Computed values

non-crystalline Te-Sb-Ge (34 at.% Sb and 31 at.% Ge, balance Te)
functional: r2SCAN+rVV10
remark: a learned potential made the glass; this method failed its lab check; its conductivities tend to be low
Allen–Feldman thermal conductivity κAF at T = 100 K: 0.152 W m⁻¹ K⁻¹
Allen–Feldman thermal conductivity κAF at T = 150 K: 0.158 W m⁻¹ K⁻¹
Allen–Feldman thermal conductivity κAF at T = 200 K: 0.161 W m⁻¹ K⁻¹
Allen–Feldman thermal conductivity κAF at T = 250 K: 0.162 W m⁻¹ K⁻¹
Allen–Feldman thermal conductivity κAF at T = 400 K: 0.163 W m⁻¹ K⁻¹
Allen–Feldman thermal conductivity κAF at T = 500 K: 0.164 W m⁻¹ K⁻¹

amorphous Si61B30Zr9 oxide
functional: r2SCAN+rVV10
remark: a learned potential made the glass; this method failed its lab check; its conductivities tend to be low
Allen–Feldman thermal conductivity κAF at T = 600 K: 0.856 W m⁻¹ K⁻¹

non-crystalline Se-Sb (38 at.% Sb, balance Se)
functional: r2SCAN+rVV10
remark: a learned potential made the glass; this method failed its lab check; its conductivities tend to be low
Allen–Feldman thermal conductivity κAF at T = 100 K: 0.162 W m⁻¹ K⁻¹
Allen–Feldman thermal conductivity κAF at T = 150 K: 0.173 W m⁻¹ K⁻¹
Allen–Feldman thermal conductivity κAF at T = 200 K: 0.178 W m⁻¹ K⁻¹
Allen–Feldman thermal conductivity κAF at T = 250 K: 0.180 W m⁻¹ K⁻¹
Allen–Feldman thermal conductivity κAF at T = 400 K: 0.183 W m⁻¹ K⁻¹
Allen–Feldman thermal conductivity κAF at T = 500 K: 0.183 W m⁻¹ K⁻¹

non-crystalline IGTO (Ga:In:Sn = 47:29:24)
functional: r2SCAN+rVV10
remark: a learned potential made the glass; this method failed its lab check; its conductivities tend to be low
Allen–Feldman thermal conductivity κAF at T = 100 K: 0.455 W m⁻¹ K⁻¹
Allen–Feldman thermal conductivity κAF at T = 150 K: 0.604 W m⁻¹ K⁻¹
Allen–Feldman thermal conductivity κAF at T = 200 K: 0.707 W m⁻¹ K⁻¹
Allen–Feldman thermal conductivity κAF at T = 250 K: 0.779 W m⁻¹ K⁻¹
Allen–Feldman thermal conductivity κAF at T = 400 K: 0.892 W m⁻¹ K⁻¹
Allen–Feldman thermal conductivity κAF at T = 500 K: 0.927 W m⁻¹ K⁻¹

non-crystalline Ge-Se-Te (28 at.% Se and 25 at.% Te, balance Ge)
functional: r2SCAN+rVV10
remark: a learned potential made the glass; this method failed its lab check; its conductivities tend to be low
Allen–Feldman thermal conductivity κAF at T = 100 K: 0.165 W m⁻¹ K⁻¹
Allen–Feldman thermal conductivity κAF at T = 150 K: 0.174 W m⁻¹ K⁻¹
Allen–Feldman thermal conductivity κAF at T = 200 K: 0.178 W m⁻¹ K⁻¹
Allen–Feldman thermal conductivity κAF at T = 250 K: 0.180 W m⁻¹ K⁻¹
Allen–Feldman thermal conductivity κAF at T = 400 K: 0.183 W m⁻¹ K⁻¹
Allen–Feldman thermal conductivity κAF at T = 500 K: 0.183 W m⁻¹ K⁻¹

non-crystalline Te-Ge-As (44 at.% Ge and 6 at.% As, balance Te)
functional: r2SCAN+rVV10
remark: a learned potential made the glass; this method failed its lab check; its conductivities tend to be low
Allen–Feldman thermal conductivity κAF at T = 600 K: 0.167 W m⁻¹ K⁻¹

non-crystalline silicon yttrium zirconium oxide (Si0.57Y0.27Zr0.16O1.865)
functional: r2SCAN+rVV10
remark: a learned potential made the glass; this method failed its lab check; its conductivities tend to be low
Allen–Feldman thermal conductivity κAF at T = 100 K: 0.393 W m⁻¹ K⁻¹
Allen–Feldman thermal conductivity κAF at T = 150 K: 0.526 W m⁻¹ K⁻¹
Allen–Feldman thermal conductivity κAF at T = 200 K: 0.617 W m⁻¹ K⁻¹
Allen–Feldman thermal conductivity κAF at T = 250 K: 0.681 W m⁻¹ K⁻¹
Allen–Feldman thermal conductivity κAF at T = 400 K: 0.794 W m⁻¹ K⁻¹
Allen–Feldman thermal conductivity κAF at T = 500 K: 0.835 W m⁻¹ K⁻¹

non-crystalline titanium tantalum zinc oxide (Ti0.73Ta0.14Zn0.13O1.94)
functional: r2SCAN+rVV10
remark: a learned potential made the glass; this method failed its lab check; its conductivities tend to be low
Allen–Feldman thermal conductivity κAF at T = 100 K: 0.464 W m⁻¹ K⁻¹
Allen–Feldman thermal conductivity κAF at T = 150 K: 0.681 W m⁻¹ K⁻¹
Allen–Feldman thermal conductivity κAF at T = 200 K: 0.840 W m⁻¹ K⁻¹
Allen–Feldman thermal conductivity κAF at T = 250 K: 0.955 W m⁻¹ K⁻¹
Allen–Feldman thermal conductivity κAF at T = 400 K: 1.14 W m⁻¹ K⁻¹
Allen–Feldman thermal conductivity κAF at T = 500 K: 1.20 W m⁻¹ K⁻¹